DFT results

With rev-vdW-DF2, we obtain for CuO2Sn [P4mm] (under biaxial strain of +0.5% in the (001) plane) a density of states within about 0.2 eV of the Fermi level of 0.398 states/eV per atom, a mean Fermi velocity of 3.394 10⁵ m/s, an energy relative to the unstrained cell of 0.690 meV/atom and a mean in-plane stress, positive in tension of 0.959 GPa.
With PBEsol, we obtain for MoNbW2 [P4mm] a density of states within about 0.2 eV of the Fermi level of 0.439 states/eV per atom, a mean Fermi velocity of 7.570 10⁵ m/s, a Drude plasma energy (mean over directions) of 7.519 eV, a Drude plasma energy (in the basal plane) of 7.545 eV, a Drude plasma energy (along c) of 7.466 eV and a resistivity times mean free path, ρλ (mean over directions) of 8.042 10⁻¹⁶ Ω m².
Calculations on RuCoAl2 [I4/mmm] (-1% uniaxial strain along [100]) with PBEsol yield a density of states within about 0.2 eV of the Fermi level of 0.511 states/eV per atom, an energy relative to the unstrained cell of 1.248 meV/atom and a uniaxial stress, positive in tension of -3.149 GPa.
Calculations on Hf3TiN4 [R-3m] (+0.8% biaxial strain in the (10-10) plane) with PW91 yield a density of states within about 0.2 eV of the Fermi level of 0.333 states/eV per atom.
Calculations on Si4Ti2VZr [Pmmm] with BLYP yield a density of states within about 0.2 eV of the Fermi level of 0.670 states/eV per atom.
With LDA, we obtain for niobium phosphide (NbP) [P-6m2] a density of states within about 0.2 eV of the Fermi level of 0.263 states/eV per atom and a mean Fermi velocity of 3.123 10⁵ m/s.
Calculations on W2MoGe3Si3 [Cm] (+1.5% uniaxial strain along [001], other dimensions held) with PBEsol yield a density of states within about 0.2 eV of the Fermi level of 0.158 states/eV per atom, an energy relative to the unstrained cell of 4.265 meV/atom and a uniaxial stress, positive in tension of 6.380 GPa.
With LDA, we obtain for CNNbW [P4/mmm] (constrained to the TiNbCN lattice) a density of states within about 0.2 eV of the Fermi level of 0.523 states/eV per atom.
Calculations on CuMo6Pt [Pm-3] with PW91 yield a density of states within about 0.2 eV of the Fermi level of 0.840 states/eV per atom.
Calculations on NiSc [Pm-3m] with r2SCAN (remark: doubtful: the k-mesh, or the interpolation on it, may be too coarse) yield a density of states within about 0.2 eV of the Fermi level of 0.619 states/eV per atom.
With PBE, we obtain for a sheet of Al2Te3 a density of states within about 0.2 eV of the Fermi level of 0.255 states/eV per atom.
Calculations on an ultrathin sheet of tantalum disulfide (TaS2) with WC yield a density of states within about 0.2 eV of the Fermi level of 0.517 states/eV per atom.
With PBE+D3, we obtain for aluminum (Al) [Fm-3m] (at 3 GPa) a density of states within about 0.2 eV of the Fermi level of 0.359 states/eV per atom and a mean Fermi velocity of 14.99 10⁵ m/s.
With LDA (VWN), we obtain for HfN3Zr2 [P-3m1] a density of states within about 0.2 eV of the Fermi level of 0.297 states/eV per atom.
Calculations on CsCl-type RuSc (at 12 GPa) with PBEsol yield a density of states within about 0.2 eV of the Fermi level of 0.801 states/eV per atom, a mean Fermi velocity of 5.753 10⁵ m/s and a melting point of 2471 K. In the lab, RuSc (B2, Pm-3m) at ambient pressure shows a melting point of 2473 K.
With WC, we obtain for rock-salt hafnium nitride a density of states within about 0.2 eV of the Fermi level of 0.298 states/eV per atom.